DFT results

Formula; Space group; Case; Functional; Surface energy per unit area [J m-2]
(201)-oriented CaAuGa surface; Pnma; -; r²SCAN; 0.92
(010)-oriented AlSn2Ge2TaO12 surface; Cmm2; -; r²SCAN; 0.87
(101)-oriented ScGaTeO6 surface; P42nm; -; r²SCAN; 1.36
(130)-oriented InSi2P surface; Pmm2; -; r2SCAN+rVV10; 1.21
(010)-oriented V5Se2S6 surface; C2/m; -; r²SCAN; 0.68
(311)-oriented Pt5Zn4Ga surface; Cmmm; -; r2SCAN+rVV10; 1.79
(110)-oriented pentaniobium trisilicide surface; I4/mcm; -; r²SCAN; 2.65
(10-1)-oriented Na2MgSiS4 surface; C2/c; -; r2SCAN+rVV10; 0.41
(211)-oriented Ta6InSb surface; Pm-3; -; GGA-PBEsol; 2.11
La2AlI2; P-3m1; (0001) surface; r²SCAN; 0.02
(221)-oriented TbPoF surface; P213; -; r²SCAN; 0.46
(110)-oriented La3BiO7 surface; Cmcm; -; r²SCAN; 0.98
(100)-oriented ordered Ta0.75Nb0.25 surface; Pm-3n; -; r²SCAN; 2.46
(111)-oriented Cs2Nb(O2)F5 surface; Fmm2; -; r2SCAN+rVV10; 0.13
Sr6Ca2YO9; P-3m1; (0001) surface; r2SCAN+rVV10; 0.82
(10-10)-oriented NbMo2Tc3 surface; P-3m1; -; r2SCAN+rVV10; 3.22